Crystal & Symmetry & System & Theory & Remark & Result & expt. \\
\hline
AuCaSb & P6_3mc & +2.4% uniaxial strain along [1-100] & PET-OMat-S (machine-learned potential) & - & lowest optical phonon at the zone centre (negative if imaginary) 44.65 cm⁻¹ & - \\
InAl2N3 & Imm2 & +3.6% biaxial strain in the (001) plane & revPBE0 & - & theoretical band gap 3.67 eV & - \\
Ta2O5 & Cmmm & at 3 GPa & AM05 & - & theoretical band gap 2.17 eV & Ta2O5 (phase not stated) at ambient pressure: band gap 4.0 eV \\
Cs2H2STe & Pm & - & r2SCAN & - & volume 36.4 Å³ per atom & - \\
ordered Sn0.5Ge1.5C & P3m1 & +1.6% biaxial strain in the (0001) plane & OFR2 & - & density of states within about 0.2 eV of the Fermi level 0.113 states/eV per atom; energy relative to the unstrained cell 4.539 meV/atom; mean in-plane stress, positive in tension 3.361 GPa & - \\
BrCa2H2I & P4mm & - & HSE06 & - & formation energy -1.37 eV per atom & - \\
GeLaO6Ta & P-31c & - & LDA & - & mean electron effective mass 1.02 electron masses & - \\
Ba2CuO3 & Immm & - & HISS & - & volume 16.8 Å³ per atom & - \\
ordered ZrS1.5Te0.5 & P3m1 & - & r2SCAN+D3(BJ) & without LO-TO splitting & highest zone-center phonon frequency 332 cm⁻¹ & - \\
LiTlRuH6 & P312 & - & TASK & - & mean electron effective mass 0.75 electron masses & - \\
Al3Rh & P4/nmm & - & PET-OMat-S (machine-learned potential) & - & elastic constant C44 13.15 GPa; Poisson's ratio (Hill average) 0.385; longitudinal speed of sound in a polycrystal 5.398 km/s; transverse speed of sound in a polycrystal 2.333 km/s; elastic Debye temperature 316.4 K & - \\
Al3Ni2 & Immm & - & HSE06 & doubtful: it relaxed to a cell whose proportions differ from the given one's by over 8% & volume 13.2 Å³ per atom & - \\
Mg2NiPd3Al2 & I4mm & - & PBEsol & - & density of states within about 0.4 eV of the Fermi level 0.402 states/eV per atom; shear modulus (Hill average) 42.28 GPa; Young's modulus (Hill average) 113.9 GPa; highest zone-centre vibration of the computed cell 325.4 cm⁻¹; energy of mixing from MgNi2Al and MgPd2Al in the P4/mmm structure 11.27 meV/atom; Poisson's ratio (Hill average) 0.347 & - \\
IrNbPb & F-43m & - & r2SCAN & - & volume 20.7 Å³ per atom & - \\
Fe5Hf & F-43m & at 2.5 GPa & HSE06 & - & theoretical band gap 0.00 eV & - \\
GaSc3Zn2 & P-3m1 & - & r2SCAN & - & lowest optical phonon at the zone centre (negative if imaginary) 102.1 cm⁻¹ & - \\
CdGe2MgP4 & I-4 & on the lattice of MgCdSi2P4 & PBEsol & - & lowest optical phonon at the zone centre (negative if imaginary) 63.86 cm⁻¹ & - \\
half-Heusler BiDyPt & - & - & PBEsol+U+SOC & - & density of states within about 0.4 eV of the Fermi level 0.104 states/eV per atom; largest spin moment on one atom 4.890 μB; largest orbital moment on one atom, in size 2.258 μB & - \\
AgAsCdO4 & I-4 & - & HSE06 & - & theoretical band gap 2.31 eV & - \\
TlGaSSe & R3m & - & r2SCAN+D3(BJ) & - & theoretical smallest direct gap 0.401 eV & - \\
Ba2O3Zn & Immm & on the lattice of Sr2ZnO3 & WC & - & theoretical band gap 0.44 eV & - \\
AsB5N3P & Imm2 & at 2 GPa & PBEsol & - & theoretical smallest direct gap 0.152 eV & - \\
Cd3FeSe4 & P-42m & - & MACE-MPA-0 (machine-learned potential) & - & elastic Debye temperature 156.5 K & - \\
Cu4S3Se5Si2Zn2 & P1 & - & PET-OMAD-S (machine-learned potential) & - & volume 19.5 Å³ per atom & - \\
BIn3P4 & P-4m2 & - & r2SCAN & - & formation energy -0.09 eV per atom & - \\
AgCuGa2Se4 & I-4 & at 6 GPa & r2SCAN & - & theoretical smallest direct gap 0.895 eV & - \\
IrKO6Rb2 & Fm-3m & - & PBEsol & - & lowest optical phonon at the zone centre (negative if imaginary) -51.62 cm⁻¹; onset of strong absorption (10 per μm) 1.345 eV; reflectance at 589 nm 64.95 %; refractive index at 589 nm 1.452; extinction coefficient at 589 nm 3.249; refractive index at 193 nm 2.682 & - \\
ordered Cd0.625Hg0.375S & P3m1 & -3% biaxial strain in the (0001) plane, other dimensions held & r2SCAN & without LO-TO splitting & highest zone-center phonon frequency 321 cm⁻¹ & - \\
LiNa2Sb & F-43m & - & PBEsol & - & hole mass (harmonic mean over directions) 0.222 m_e; shear modulus (Hill average) 13.83 GPa; Young's modulus (Hill average) 35.23 GPa; elastic constant C11 35.88 GPa; elastic constant C12 21.00 GPa & - \\
Pb2Si & P3m1 & - & PET-MAD-S 1.6 (machine-learned potential) & - & lowest optical phonon at the zone centre (negative if imaginary) 17.23 cm⁻¹ & - \\
Hg3S2Se & R3m & - & r2SCAN & - & volume 27.2 Å³ per atom & - \\
GeN2Zn & R-3m & - & PBEsol & - & lowest optical phonon at the zone centre (negative if imaginary) 91.39 cm⁻¹ & - \\